DFT results

DFT (PBEsol) run on Rb2PdI6 (space group Fm-3m), (111) surface, 12.8 Å film finished: surface energy = 0.1 J/m²
DFT (PBEsol) run on SnGe₁₃C₂ (space group Cm), neutral C vacancy (site 1 of 2), 48-atom simulation cell, with respect to the elemental phases finished: formation energy = -2.6 eV
DFT (PBEsol) run on ZrCr₆P₄ (space group P6̄m2) finished: density of states within about 0.4 eV of the Fermi level = 1.100 states/eV per atom
DFT (PBEsol) run on Ga2Al2NP3 (space group P3m1), (11-20) surface, 3.7 Å film finished: calculated smallest direct gap = 2.409 eV
r2SCAN meta-GGA run on lautite (CuAsS) (space group Pnma), Br substituting for S, 1 in 8 finished: lattice constant a = 11.54 Å, lattice constant b = 3.758 Å, lattice constant c = 5.487 Å, mean distance from the doped site to its 4 nearest neighbours = 2.634 Å, change in volume per atom = 2.923 %
MS0 run on Ti₃Zn₂N (space group P4₁32), neutral Zn vacancy, 24-atom simulation cell finished: density of states within about 0.4 eV of the Fermi level = 0.896 states/eV per atom
r2SCAN meta-GGA run on SrCo4O8 (space group R-3m), neutral Co interstitial, 26-atom cell finished: density of states within about 0.4 eV of the Fermi level = 0.377 states/eV per atom, spin polarisation near the Fermi level = -59.89 %, net spin moment of the cell = 5 μB, largest spin moment on one atom = 2.442 μB
r2SCAN meta-GGA run on Ba₂BiNbO₆ (010) surface (space group C2/m), 6.0 Å slab finished: ionization potential = 5.6 eV
optB86b-vdW run on PtAgO₂ (110) surface (space group C2/m), 8.8 Å slab finished: work function = 5.8 eV
HSE06+D3(BJ) run on InSb₃S₆ (space group P2₁/m), 2D form, 2 ML (remark: doubtful: the cells may differ in a second way, such as a distortion that only some of them made, so their differences needn't come from the stated change) finished: calculated smallest direct gap = 1.733 eV
HSE06 hybrid DFT run on MnPt₅ (space group C2/m) (remark: not the ground state; doubtful) finished: volume = 15 Å³ per atom
vdW-DF3-opt2 run on TaNbMoP₃ (010) surface (space group Cm), 9.8 Å slab (remark: doubtful: it includes the strain energy of another functional's geometry) finished: surface energy = 2.7 J/m²